Task: estimate the PBEsol with the coupling to phonons result for Ti3ON (R3c).
Answer: electronic specific heat coefficient γ 12.67 mJ/(mol K²)